Calculated properties

PBEsol+U predicts that tetragonal ordered AgGa0.5Al0.5O2 (I-4, No. 82) has a calculated electronic band gap of 0.20 eV.

DFT (PBEsol) predicts that trigonal CsRb2At3 (P-3m1, No. 164) has an effective mass of electrons of 0.27 m0.

DFT (PBEsol) predicts that orthorhombic ZrPtPd2 (Cmcm, No. 63) has a lowest optical phonon frequency at Γ (imaginary shown as negative) of 100.1 cm^-1, a total EPC strength λ of 0.146 and an electron mean free path at 300 K of 27.79 nm.

SevenNet-0 (machine-learned potential) predicts that tetragonal HfVN2 (I41/amd, No. 141) (remark: not the ground state) has a ΔE_f of -1.37 eV/atom.

TPSS predicts that cubic PtAl3 (Pm-3m, No. 221) has a volume of 15.0 A^3/atom.

SCAN+rVV10 gives HfZr2Ir6Pt3 (C2/m) a ΔE_f of -1.01 eV/atom.

DFT (r2SCAN) gives BaGaAlSe4 (P4/nbm) (+1.5% biaxial strain in the (001) plane) a strain energy per atom of 2.355 meV atom⁻¹ and an average in-plane stress (tensile positive) of 0.833 GPa.

DFT (PBEsol) gives hexagonal Zn4InGaO7 (P63/mmc, No. 194) (biaxially strained by -3.6% in the (11-20) plane, cell otherwise fixed) a lowest optical phonon frequency at Γ (imaginary shown as negative) of 19.31 cm^-1.

MVS predicts that trigonal SrInP (P3m1, No. 156) has an effective mass of electrons of 0.53 m0.

hybrid DFT (HSE06) predicts that cubic BaSrCaWO6 (F-43m, No. 216) (fixed BaSrCaSeO6 cell) has a calculated electronic band gap of 4.44 eV.

PET-MAD-S 1.6 (machine-learned potential) predicts that tetragonal Ga2Te3 (I41md, No. 109) (-0.75% (001) biaxial strain) has a volume of 34.9 A^3/atom.

DFT (PBEsol) gives orthorhombic HfTi2V6Mn3 (Immm, No. 71) a volume of 13.3 A^3/atom.

PBEsol+DMFT gives LN-type ZnTiO3 (biaxially strained by +3% in the (0001) plane, cell otherwise fixed) a largest persistent d-electron local moment in the paramagnet of 0.032 Bohr magnetons and a max. instantaneous d moment of 1.166 Bohr magnetons.

rSCAN predicts that cubic VMnIn2 (F-43m, No. 216) has a volume of 19.7 A^3/atom.

DFT (PBEsol) gives tetragonal RbNa2H2F (I4/mmm, No. 139) an elastic modulus C13 of 11.85 GPa, an elastic modulus C33 of 40.67 GPa, an elastic modulus C44 of 10.33 GPa, a Hill-averaged Poisson ratio of 0.263, a longitudinal acoustic velocity (polycrystalline average) of 4.259 km s⁻¹ and a polycrystalline transverse sound velocity of 2.415 km s⁻¹.

DFT (PBEsol) predicts that Cs2MoF5 (P4/mmm) (-1.5% biaxial strain in the (001) plane) (remark: not the ground state) has a lowest optical phonon frequency at Γ (imaginary shown as negative) of 45.70 cm^-1.